First-principles data

According to HSE06 on r2SCAN geometries, an In atom (bonded to 6 O at 2.06 to 2.61 Å) in amorphous indium-zinc oxide (5:1 In:Zn) (defect-free quenched configuration #4) (remark: such values missed their lab check, which had only other elements; a learned potential made the glass) has a quadrupole coupling C_Q of ¹¹⁵In of 156 MHz. According to r2SCAN, an In atom (bonded to 6 O; 2.87 Å from the defect) at interstitial H (charge -1; as a hydroxyl; nearest metals Zn at 2.4 Å, Zn at 2.7 Å, Zn at 2.7 Å, In at 2.8 Å and In at 2.9 Å) in amorphous In-Zn oxide (In:Zn = 2:1) (remark: such values missed their lab check, which had only other elements; a learned potential made the glass; it may ionize in a larger cell; metals trap two of the electrons, and in HSE06 such forms are almost never as stable as charge +1; includes a lasting rearrangement of the glass) has a quadrupole coupling C_Q of ¹¹⁵In of 100 MHz and a field-gradient asymmetry η of 0.75. At the HSE06 on r2SCAN geometries level, an In atom (bonded to 5 O; 3.84 Å from the defect) at interstitial H (charge +1; as a hydroxyl; nearest metals In at 2.3 Å, Ga at 2.4 Å, Ga at 2.7 Å, In at 3.0 Å and In at 3.2 Å) in amorphous indium-gallium oxide (2:1 In:Ga) (remark: such values missed their lab check, which had only other elements; a learned potential made the glass) shows a quadrupole coupling C_Q of ¹¹⁵In of 280 MHz.